DFT results

With ωB97M-V//ωB97X-D3(BJ), we obtain for the gas-phase dissociative ionization e⁻ + 1-C4H8 → CH3CH2CHCH⁺ (rearranged) + H + 2 e⁻ (parent molecule: 1-butene) a thermodynamic energy threshold E_thr at 0 K of 11.76 eV.
Calculations on electron-induced dipolar dissociation (DD) of an isolated TeCl molecule into Te⁺ and Cl⁻ with B2GP-PLYP-D3(BJ)//ωB97X-D3(BJ) (remark: not checked against measurements) yield a thermodynamic energy threshold E_thr at 0 K of 7.95 eV.
Calculations on the gas-phase dissociative ionization e⁻ + tBuCOOH → (CH3)3CCO + OH⁺ + 2 e⁻ (parent molecule: pivalic acid) with r2SCAN-D4//ωB97X-D3(BJ) yield a thermodynamic energy threshold E_thr at 0 K of 17.47 eV.
With ωB97M-V//ωB97X-D3(BJ), we obtain for the gas-phase DEA reaction BHFCl + e⁻ → BFCl⁻ + H (remark: not checked against measurements) a thermodynamic energy threshold E_thr at 0 K of 3.11 eV.
With PBE0-D3(BJ)//ωB97X-D3(BJ), we obtain for the gas-phase dissociative electron attachment e⁻ + TeCl(NEtMe) → Te(NEtMe) + Cl⁻ (remark: not checked against measurements) a thermodynamic energy threshold E_thr at 0 K of -0.77 eV.
With ωB97M-V//ωB97X-D3(BJ), we obtain for the gas-phase EI fragmentation pathway Ni(CO)₃(PF₃) + e⁻ → [Ni(CO)₂(PF₃)]⁺ + CO + 2e⁻ (remark: not checked against measurements; far from the other functionals; the double hybrid and the other functionals disagree) a thermodynamic energy threshold E_thr at 0 K of 8.75 eV.
With CCSD(T)//ωB97X-D3(BJ), we obtain for the gas-phase dissociative ionization e⁻ + CF3CHFCHF2 → CF3CHF + CHF2⁺ + 2 e⁻ (parent molecule: 1,1,1,2,3,3-hexafluoropropane) a thermodynamic energy threshold E_thr at 0 K of 12.62 eV.
With PBE0-D3(BJ)//ωB97X-D3(BJ), we obtain for the gas-phase dissociative ionization e⁻ + GaMe2(NSi2H6) → GaMe2⁺ + NSi2H6 + 2 e⁻ (remark: not checked against measurements) a thermodynamic energy threshold E_thr at 0 K of 10.07 eV.
With PBE0-D3(BJ)//ωB97X-D3(BJ), we obtain for the gas-phase ion-pair formation e⁻ + V(NEtMe)2 → V(NEtMe)⁻ + NEtMe⁺ (rearranged) + e⁻ (remark: not checked against measurements) a thermodynamic energy threshold E_thr at 0 K of 7.92 eV.
With r2SCAN-D4//ωB97X-D3(BJ), we obtain for the gas-phase dissociative electron attachment e⁻ + LaCl2(SMe) → LaCl2 + SMe⁻ (remark: not checked against measurements) a thermodynamic energy threshold E_thr at 0 K of 1.92 eV.
With ωB97M-V//ωB97X-D3(BJ), we obtain for the gas-phase DEA channel Co(SiCl₃)(CO)₃ + e⁻ → Co(CO)₃⁻ + SiCl₃ (remark: not checked against measurements; far from the other functionals; the double hybrid and the other functionals disagree) a thermodynamic energy threshold E_thr at 0 K of 0.95 eV.
Calculations on the gas-phase DEA reaction ZnF₂ + e⁻ → ZnF⁻ + F with r2SCAN-D4//ωB97X-D3(BJ) (remark: not checked against measurements) yield a thermodynamic energy threshold E_thr at 0 K of 3.20 eV.